Computed values

Calculations on a neutral vacancy on the Sb sublattice (site 1 of 6) in GaInSb2 (#6) (24-atom cell, from the pure elements) with r2SCAN+SOC yield a formation energy of 2.6 eV.
With MS-B86bl, we obtain for a neutral Ba interstitial in BaRuSbO6 (P312) (27-atom cell, from the pure elements) (remark: doubtful: it includes the strain energy of another functional's geometry) a formation energy of -3.0 eV.
With PBEsol, we obtain for a neutral Ni vacancy (next to 12 Co) in MnCo5Ni2 (P4/mmm) (32-atom cell, from the pure elements) a formation energy of 2.0 eV.
Calculations on a neutral vacancy on the Au sublattice (next to 11 Au and 1 Ti) in Au8Ti (#139) (27-atom cell, Au-rich) with r2SCAN+SOC (remark: doubtful: it includes the strain energy of another functional's geometry) yield a formation energy of 0.6 eV.
Calculations on the neutral O interstitial in Ga4P3As (#9) (32-atom cell, from the pure elements) with r²SCAN yield a formation energy of -1.3 eV.
With r2SCAN+rVV10, we obtain for the neutral F interstitial in NbTa2K3O9 (#65) (30-atom cell, from the pure elements) (remark: doubtful: the cell isn't fully relaxed) a formation energy of 0.8 eV.
Calculations on a neutral F self-interstitial in AgCaF4 (#15) (24-atom cell, from the pure elements) with MS0 (remark: doubtful: it includes the strain energy of another functional's geometry) yield a formation energy of -1.3 eV.
With r²SCAN, we obtain for a neutral Si-on-Hf antisite in HfSiC2 (Pmc21) (32-atom cell, from the pure elements) a formation energy of 1.3 eV.
With MS-PBEl, we obtain for the neutral P interstitial in NiZrSi (#62) (24-atom cell, from the pure elements) (remark: doubtful: it includes the strain energy of another functional's geometry) a formation energy of 1.4 eV.
Calculations on a neutral vacancy on the Te sublattice (next to 3 Cd and 3 Pb) in CdPb4STe4 (#12) (30-atom cell, from the pure elements) with MACE-MPA-0 (machine-learned potential) yield a formation energy of 1.3 eV.
With HSE06, we obtain for a neutral vacancy on the Cd sublattice (site 3 of 3) in Cd5MgTe6 (#146) (24-atom cell, from the pure elements) (remark: doubtful: it includes the strain energy of another functional's geometry) a formation energy of 3.7 eV.
With SevenNet-l3i5 (machine-learned potential), we obtain for a neutral vacancy on the Cu sublattice in CuAuBa2 (#26) (32-atom cell, from the pure elements) a formation energy of -0.1 eV.